{"compound": "O vacancy with 2 added F near the interface of Al2O3 on As-terminated In0.5Ga0.5As(001)", "system": "1.0 Å into amorphous Al2O3 from interface 1, the upper As-terminated In0.5Ga0.5As(001) face against Al2O3", "method": "HSE", "remark": "one site in one model; includes a wider rearrangement of the stack; not checked against measurements", "E_bind(2 F) referenced to free atoms, positive for binding, q = 0 for both initial and final states [eV]": 10.85, "energy released on binding 2 free F atoms, E_F = E_VBM of In0.5Ga0.5As [eV]": 10.85, "E_bind (positive = bound) referenced to 2 F atoms in vacuum, E_F = (E_VBM + E_CBM)/2 of In0.5Ga0.5As [eV]": 10.85, "E_bind (positive = bound) referenced to 2 F atoms in vacuum, E_F = E_C of In0.5Ga0.5As [eV]": 10.85}
{"compound": "an O vacancy with added 2 F near the interface of amorphous Al2O3 on β-Ga2O3(-201)", "system": "0.7 Å into the amorphous Al2O3 from interface 2", "method": "HSE", "remark": "one site in one model; includes a wider rearrangement of the stack; not checked against measurements", "E_bind(2 F) referenced to free atoms, positive for binding, q = +1 for both initial and final states [eV]": 8.34, "E_bind(2 F) referenced to free atoms, positive for binding, q = 0 for both initial and final states [eV]": 11.05, "binding energy (positive if bound) relative to 2 free F atoms (Fermi level at the CBM of β-Ga2O3) [eV]": 11.05}